{"compound": "an O vacancy holding one H in amorphous In-Al oxide (In:Al = 2:1)", "system": "charge 0, with H bonded to In at 1.76 Å, In at 1.98 Å, and 2.54 Å from the nearest O", "method": "r2SCAN meta-GGA", "remark": "a learned potential made the glass", "Bader charge on H [e]": -0.37}
{"compound": "B2 Nb1", "space_group": "No. 191", "system": "hydrogen interstitial defect, most stable site, H next to 1 B", "method": "r2SCAN meta-GGA", "remark": "the real crystal is probably full of vacancies, unlike this ideal one", "Bader charge on H [e]": -0.49, "Bader atomic volume of hydrogen [Å3]": 3.0}
{"compound": "N2 Ta1 Ti1", "space_group": "No. 141", "system": "bound H–vacancy pair, with the vacancy on the Ti site,, H next to 1 N, host N displaced off the lattice sites", "method": "r2SCAN meta-GGA", "remark": "the real crystal is probably full of vacancies, unlike this ideal one", "Bader charge on H [e]": 0.42, "Bader atomic volume of hydrogen [Å3]": 2.2}
{"compound": "single H substituting for one O in amorphous In–Si oxide of composition In:Si = 14:1", "system": "charge 0, with H bonded to In at 1.81 Å, In at 1.98 Å, and 2.69 Å from the nearest O", "method": "r2SCAN meta-GGA", "remark": "a learned potential made the glass", "Bader charge on H [e]": -0.42}
{"compound": "H_O (one H on an O site) in amorphous In-Ga-Zn oxide with In:Ga:Zn = 10:1:1", "system": "charge 0, with H bonded to Ga at 1.56 Å, and 2.81 Å from the nearest O", "method": "r2SCAN meta-GGA", "remark": "a learned potential made the glass", "Bader charge on H [e]": -0.39}
{"compound": "Al2 O3", "space_group": "No. 167", "system": "brittle cleavage on a (011̄2) plane containing an interstitial hydrogen layer, corundum-type structure, 2.05 H per nm² or 1 per 2 primitive cells of the plane, neutral cell, cut between atomic planes 1.35 Å apart, with O outermost on both sides, with H in the crystal before cleaving", "method": "r2SCAN meta-GGA", "Bader charge on H [e]": -0.09, "nearest H–Al separation [angstrom]": 1.928, "H magnetic moment [μB]": 0.37, "elongation along the sheet normal [angstrom]": 0.03}
{"compound": "Si2 Ta1", "space_group": "No. 180", "system": "interstitial hydrogen diffusion, at the highest saddle for diffusion along [001], H next to 2 Si and 1 Ta", "method": "r2SCAN meta-GGA", "Bader charge on H [e]": -0.80, "Bader atomic volume of hydrogen [Å3]": 4.7}